crystal & space group & functional & lattice constant a [Å] & lattice constant c [Å] & density [g/cm³] & mean distance to the nearest neighbour [Å] \\
\hline
ordered Mg0.375Cd0.625S & #160 & r2SCAN & 4.100 & 80.29 & 3.799 & 2.490 \\